Computed values

PBEsol predicts that the point defect W_Nb in niobium diboride (NbB2) [P-3m1] (substituted fraction x = 1/18) has a ΔE_sub of 1.9 eV. vdW-DF-C09 gives the point defect Ga_Si in zirconium cobalt silicide (ZrCoSi) [Pnma] (substituted fraction x = 1/8) (remark: doubtful: it includes the strain energy of another functional's geometry) a ΔE_sub of 1.2 eV. HSE06 gives the point defect Zr_In in rock-salt indium phosphide (substituted fraction x = 1/16) (remark: doubtful: it includes the strain energy of another functional's geometry) a ΔE_sub of -2.5 eV. optPBE-vdW predicts that the point defect Cl_Se in lithium indium diselenide (LiInSe2) [I4_1/amd] (substituted fraction x = 1/16) (remark: doubtful: it includes the strain energy of another functional's geometry) has a ΔE_sub of -1.4 eV. HSE06 predicts that the point defect Ti_Zr (site 3 of 3) in ordered Hf0.375Zr0.625N [R-3m] (substituted fraction x = 1/10) has a ΔE_sub of 0.5 eV. PET-OMat-S (machine-learned potential) predicts that the point defect Zr_Ca in ordered Ba0.5Sr0.25Ca0.25 [F-43m] (substituted fraction x = 1/8) has a ΔE_sub of 2.2 eV. HSE06 predicts that the point defect Pd_Cu in intermetallic YScAgCu [P4mm] (substituted fraction x = 1/8) has a ΔE_sub of -1.6 eV. r2SCAN+D3(BJ) gives As substituting for P in RbK2P [Fm-3m] (1 in 8) a ΔE_sub of -0.5 eV. PET-OMAD-S (machine-learned potential) predicts that the point defect P_C in scandium zirconium tin carbide (ScZrSnC) [P-6m2] (substituted fraction x = 1/8) has a ΔE_sub of -0.6 eV. r2SCAN gives the point defect Ge_Ga in indium gallium aluminum arsenide (In2GaAl3As6) [P1] (substituted fraction x = 1/4) (remark: doubtful) a ΔE_sub of 1.6 eV. r2SCAN gives the point defect Be_Si (site 2 of 2) in orthorhombic iron disilicide (substituted fraction x = 1/16) a ΔE_sub of 1.3 eV. r2SCAN+SOC gives the point defect Ag_Al (next to 3 C) in Al8C3N4 [R-3m] (substituted fraction x = 1/24) (remark: doubtful: it includes the strain energy of another functional's geometry) a ΔE_sub of 5.8 eV. r2SCAN predicts that the point defect In_Zn (3-fold site) in CdZnSiO4 [Cm] (substituted fraction x = 1/4) has a ΔE_sub of 1.5 eV. HSE06 gives Al substituting for Si in W2Si [Fddd] (1 in 12) a ΔE_sub of 0.9 eV. TM predicts that Sn-site vanadium in wurtzite-stannite Ag2HgSnSe4 (substituted fraction x = 1/4) (remark: doubtful: it includes the strain energy of another functional's geometry) has a ΔE_sub of -0.1 eV. r2SCAN predicts that the point defect Ti_Cr in intermetallic CrGa4 [R-3m] (substituted fraction x = 1/5) has a ΔE_sub of 0.8 eV.